Within r2SCAN + spin-orbit coupling, Bi4La2O9 in C2 is found to have a ratio of electrical conductivity to relaxation time along the highest-conductivity axis at 900 K without doping of 0.00017 ×10¹⁸ per Ω m s, an undoped electrical conductivity normalised by relaxation time τ (second principal axis, 900 K) of 6.5e-05 ×10¹⁸ per Ω m s and an undoped electrical conductivity normalised by relaxation time τ (third principal axis, 900 K) of 1.2e-05 ×10¹⁸ per Ω m s.